Q: What does DFT-PBEsol give for hafnium nitride in P63/mmc?
A: The bulk modulus B is 266 GPa.
As measured, HfN (rock salt, Fm-3m) has a bulk modulus of 306 GPa.

Task: estimate the DFT-PBE result for L12 TiPd3 in Pm-3m.
Answer: bulk modulus B 180 GPa

Q: What does MACE-MPA-0 (machine-learned potential) give for LuGaAl2O6 in R3?
A: The bulk modulus B is 190 GPa.

Q: What does MACE-MPA-0 (machine-learned potential) give for ScNiAs in F-43m?
A: The bulk modulus B is 135 GPa.